Relaxed structures from a DFT study of gaseous MnCp(C2Me2)(CO); name: (2-butyne)(carbonyl)(cyclopentadienyl)manganese

They can include metastable forms and fragments. An ion may have rearranged or come apart. Learned potentials proposed many of the starting structures.

The neutral form of MnCp(C2Me2)(CO) (10 C, 11 H, 1 Mn and 1 O atoms, triplet), relaxed in ωB97X-D3(BJ):
23
pbc="F F F"
Mn -0.303 0.483 0.069
C 1.029 1.529 -1.345
C 1.775 1.191 -0.169
C 1.231 1.908 0.928
C 0.094 2.607 0.461
C -0.016 2.396 -0.961
H 1.219 1.149 -2.349
H 2.654 0.55 -0.138
H 1.573 1.857 1.961
H -0.56 3.243 1.059
H -0.769 2.838 -1.612
C 1.587 -2.086 -0.393
C 0.315 -1.392 -0.065
C -0.912 -1.446 0.256
C -2.132 -2.229 0.579
H 1.438 -3.175 -0.472
H 2.001 -1.72 -1.345
H 2.342 -1.897 0.387
H -2.941 -2.012 -0.135
H -1.917 -3.308 0.546
H -2.51 -1.977 1.581
C -2.04 0.676 0.455
O -3.16 0.814 0.703

The cation of MnCp(C2Me2)(CO) (10 C, 11 H, 1 Mn and 1 O atoms, charge +1, doublet), relaxed in ωB97X-D3(BJ):
23
pbc="F F F"
Mn -0.235 0.469 0.131
C 1.067 1.34 -1.259
C 1.766 1.159 -0.029
C 1.105 1.942 0.961
C 0.009 2.601 0.355
C -0.031 2.219 -1.022
H 1.309 0.864 -2.21
H 2.654 0.548 0.127
H 1.363 1.983 2.021
H -0.694 3.266 0.857
H -0.762 2.554 -1.759
C 1.579 -2.039 -0.579
C 0.35 -1.331 -0.146
C -0.867 -1.373 0.25
C -2.082 -2.152 0.603
H 1.338 -3.065 -0.895
H 2.082 -1.519 -1.405
H 2.283 -2.097 0.266
H -2.922 -1.888 -0.057
H -1.877 -3.227 0.497
H -2.392 -1.953 1.639
C -1.986 0.753 0.67
O -3.057 0.945 0.985

The anion of MnCp(C2Me2)(CO) (10 C, 11 H, 1 Mn and 1 O atoms, charge -1, quartet), relaxed in ωB97X-D3(BJ):
23
pbc="F F F"
Mn -0.297 0.288 0.131
C 1.206 1.538 -1.098
C 1.704 1.435 0.243
C 1.08 2.456 1.012
C 0.221 3.19 0.162
C 0.283 2.62 -1.131
H 1.537 0.943 -1.951
H 2.48 0.748 0.587
H 1.231 2.631 2.08
H -0.452 3.992 0.473
H -0.292 2.94 -2.004
C 1.345 -2.509 -0.684
C 0.278 -1.571 -0.222
C -0.943 -1.581 0.228
C -2.082 -2.477 0.579
H 1.034 -3.572 -0.649
H 1.647 -2.281 -1.721
H 2.255 -2.404 -0.068
H -2.976 -2.228 -0.018
H -1.845 -3.546 0.414
H -2.371 -2.349 1.636
C -1.978 0.795 0.794
O -3.065 0.941 1.209

The neutral form of Mn(C2Me2)(CO) (5 C, 6 H, 1 Mn and 1 O atoms, quartet), relaxed in ωB97X-D3(BJ):
13
pbc="F F F"
Mn -0.067 1.135 1.211
C 0.457 -2.048 0.522
C 0.15 -0.611 0.267
C -0.131 0.295 -0.6
C -0.373 0.628 -2.032
H 0.458 -2.629 -0.415
H 1.442 -2.16 1
H -0.286 -2.493 1.203
H -1.383 1.044 -2.174
H 0.342 1.387 -2.386
H -0.275 -0.265 -2.672
C -0.144 2.459 2.615
O -0.192 3.257 3.46

The cation of Mn(C2Me2)(CO) (5 C, 6 H, 1 Mn and 1 O atoms, charge +1, quintet), relaxed in ωB97X-D3(BJ):
13
pbc="F F F"
Mn -0.833 -0.743 -0.964
C -0.504 -0.27 2.171
C -0.074 -0.014 0.773
C 0.593 0.471 -0.177
C 1.631 1.276 -0.867
H 0.19 0.235 2.861
H -1.517 0.121 2.348
H -0.502 -1.346 2.401
H 1.173 2.054 -1.496
H 2.269 0.646 -1.503
H 2.267 1.768 -0.115
C -2.03 -1.815 -2.35
O -2.662 -2.382 -3.081

The anion of Mn(C2Me2)(CO) (5 C, 6 H, 1 Mn and 1 O atoms, charge -1, quintet), relaxed in ωB97X-D3(BJ):
13
pbc="F F F"
Mn -0.074 1.306 1.387
C 0.43 -1.919 0.29
C 0.159 -0.449 0.478
C -0.157 0.495 -0.428
C -0.339 0.382 -1.919
H 0.355 -2.252 -0.766
H 1.441 -2.182 0.651
H -0.275 -2.529 0.883
H -1.355 0.699 -2.218
H 0.359 1.051 -2.454
H -0.182 -0.646 -2.309
C -0.155 2.615 2.771
O -0.207 3.429 3.633

The neutral form of MnCp(CO) (6 C, 5 H, 1 Mn and 1 O atoms, quintet), relaxed in ωB97X-D3(BJ):
13
pbc="F F F"
Mn -0.604 0.94 -0.413
C 0.71 -0.247 1.144
C -0.614 -0.771 1.113
C -0.853 -1.291 -0.194
C 0.327 -1.08 -0.966
C 1.29 -0.437 -0.136
H 1.194 0.22 2.003
H -1.313 -0.798 1.949
H -1.759 -1.798 -0.529
H 0.476 -1.385 -2.003
H 2.297 -0.142 -0.433
C -0.598 2.823 -0.69
O -0.553 3.967 -0.845

The cation of MnCp(CO) (6 C, 5 H, 1 Mn and 1 O atoms, charge +1, sextet), relaxed in ωB97X-D3(BJ):
13
pbc="F F F"
Mn -0.258 0.984 -0.277
C 0.865 -0.361 1.146
C -0.517 -0.713 1.189
C -0.896 -1.174 -0.107
C 0.253 -1.108 -0.951
C 1.341 -0.606 -0.177
H 1.461 0.004 1.984
H -1.163 -0.666 2.067
H -1.882 -1.542 -0.393
H 0.298 -1.416 -1.997
H 2.365 -0.462 -0.527
C -0.794 3.008 -0.835
O -1.073 4.052 -1.122

The anion of MnCp(CO) (6 C, 5 H, 1 Mn and 1 O atoms, charge -1, quartet), relaxed in ωB97X-D3(BJ):
13
pbc="F F F"
Mn -0.212 1.252 0.249
C -0.912 -0.907 0.785
C 0.502 -1.009 0.927
C 1.085 -0.853 -0.359
C 0.039 -0.66 -1.3
C -1.199 -0.69 -0.596
H -1.649 -1.012 1.585
H 1.043 -1.163 1.862
H 2.154 -0.849 -0.58
H 0.163 -0.497 -2.373
H -2.193 -0.597 -1.039
C 0.383 2.927 0.377
O 0.796 4.057 0.462

The neutral form of MnCp(C2Me2) (9 C, 11 H and 1 Mn atoms, quintet), relaxed in ωB97X-D3(BJ):
21
pbc="F F F"
Mn -0.297 -0.062 -0.155
C -2.074 0.151 -1.657
C -2.622 -0.219 -0.393
C -2.141 -1.515 -0.069
C -1.288 -1.945 -1.127
C -1.265 -0.923 -2.117
H -2.268 1.082 -2.191
H -3.301 0.383 0.211
H -2.379 -2.082 0.832
H -0.77 -2.903 -1.183
H -0.714 -0.955 -3.058
C 1.288 2.63 0.961
C 0.985 1.203 0.646
C 1.449 -0.004 0.752
C 2.602 -0.804 1.258
H 0.508 3.064 1.606
H 1.315 3.237 0.042
H 2.259 2.736 1.473
H 3.368 -0.163 1.726
H 2.269 -1.544 2.004
H 3.077 -1.368 0.44

The cation of MnCp(C2Me2) (9 C, 11 H and 1 Mn atoms, charge +1, sextet), relaxed in ωB97X-D3(BJ):
21
pbc="F F F"
Mn 0.12 -0.188 0.04
C 0.15 -2.338 0.78
C 1.12 -1.602 1.522
C 2.109 -1.133 0.608
C 1.756 -1.591 -0.698
C 0.547 -2.335 -0.592
H -0.72 -2.85 1.194
H 1.118 -1.445 2.602
H 3.001 -0.562 0.868
H 2.33 -1.427 -1.611
H 0.031 -2.841 -1.41
C 0.608 2.911 -0.504
C -0.532 1.987 -0.352
C -1.573 1.347 -0.249
C -2.917 0.746 -0.156
H 1.213 2.957 0.414
H 0.208 3.917 -0.703
H 1.25 2.623 -1.349
H -3.066 -0.027 -0.924
H -3.093 0.31 0.838
H -3.66 1.542 -0.32

The anion of MnCp(C2Me2) (9 C, 11 H and 1 Mn atoms, charge -1, quartet), relaxed in ωB97X-D3(BJ):
21
pbc="F F F"
Mn -0.282 -0.136 -0.163
C -2.083 0.092 -1.754
C -2.677 -0.179 -0.487
C -2.296 -1.486 -0.093
C -1.444 -2.013 -1.104
C -1.338 -1.049 -2.144
H -2.186 1.017 -2.325
H -3.311 0.504 0.082
H -2.576 -1.985 0.837
H -0.973 -2.998 -1.093
H -0.753 -1.154 -3.06
C 1.309 2.536 1.1
C 0.917 1.159 0.652
C 1.461 -0.04 0.692
C 2.745 -0.626 1.201
H 0.574 2.946 1.817
H 1.335 3.239 0.247
H 2.306 2.563 1.588
H 3.41 0.132 1.664
H 2.552 -1.408 1.958
H 3.309 -1.115 0.387
